- CdI2-type magnesium iodide: PBE+D3(BJ) computed widest gap near the Fermi level 3.535 eV, computed gap between filled and empty levels 3.535 eV
- FeRuV2 (space group P4/mmm), (110) face, 8.3 Å film: GGA-PBEsol surface energy 2.7 J/m²
- NbSi4Ti (space group Amm2), (010) face, 7.0 Å film: GGA-PBEsol surface energy 2.1 J/m²
- InGaSeTe (space group Pm): LDA volume 29 Å³ per atom